compound & space group & system & method & remark & result \\
\hline
gersdorffite-Pca21 (nickel arsenide sulfide) & - & (010)-oriented surface, t$_{film}$ = 16.8 Å & PBEsol & - & density of states within about 0.2 eV of the Fermi energy 0.571 states/eV per atom \\
Al2BAs3 & Imm2 & - & GW (G₀W₀@r2SCAN) & - & calculated band gap E$_{g}$ 1.47 eV \\
NaIn$_{2}$I$_{3}$(001) surface & #71 & t$_{film}$ = 14.3 Å & TM & - & CBM depth below vacuum 3.15 eV \\
SrMgPd2 & R-3m & (11-20) surface, 9.0 Å film & vdW-DF-C09 & - & electron work function 3.12 eV \\
TiFe$_{2}$Ga & #225 & - & r²SCAN & doubtful: the cell may not be fully relaxed & max. atomic spin moment m$_{s}$ 2.103 μB \\
PbMnBr4 & P2/m & sheet, 1 layer & r2SCAN+rVV10 & - & magnetization M 0.83 Bohr magnetons per atom \\
tetragonal yttrium dicarbide & - & Lu$_{Y}$ center, 1/8 substitution & r²SCAN & - & length of lattice vector a 3.660 Å; cell parameter along the c axis 6.169 Å; mean dopant-site bond length (CN = 10) 2.592 Å; relative change in volume per atom -1.100 % \\
Cu7GaSi2 & I4/mmm & - & r²SCAN & - & density of states within about 0.4 eV of the Fermi energy 0.295 states/eV per atom \\
YLuS$_{3}$(110) surface & #63 & t$_{film}$ = 10.7 Å & HSE06 & - & calculated direct gap E$_{g}$,dir 2.202 eV \\
D019 WIr$_{3}$ & - & Pd$_{W}$ center, 1/6 substitution & HSE06 & - & density of states within about 0.4 eV of the Fermi energy 0.508 states/eV per atom \\
CuGeAsS(11$\bar{2}$0) surface & #160 & t$_{film}$ = 9.6 Å & PBEsol & - & ionisation energy 4.87 eV \\
melilite-type Be$_{2}$Nd$_{2}$SiO$_{7}$ & - & - & HISS & - & max. atomic spin moment m$_{s}$ 2.886 μB \\
K$_{2}$TlInO$_{4}$ & #10 & Vac$_{Tl}^{×}$ center, supercell size: 32 atoms & HSE06 & - & calculated largest spacing between adjacent energy levels near the Fermi level 1.732 eV; calculated gap between the highest occupied and lowest unoccupied levels 0.180 eV; M$_{tot}$ per cell 3 μB; max. atomic spin moment m$_{s}$ 0.798 μB \\
Cu$_{2}$TiTe$_{3}$ & #11 & two-dimensional (2D) nanosheet, 1 monolayer & r2SCAN+D3(BJ) & - & average nearest-neighbor distance 2.586 Å; geometric thickness (center to center of the outermost atoms) 3.712 Å; length of lattice vector a 3.842 Å; lattice constant b 11.11 Å \\
SrPdP & #194 & - & PBEsol & doubtful & density of states within about 0.4 eV of the Fermi energy 0.522 states/eV per atom \\
NbPdSi(10$\bar{1}$0) surface & #189 & t$_{film}$ = 9.2 Å & HSE12s & - & calculated band gap E$_{g}$ 0.00 eV \\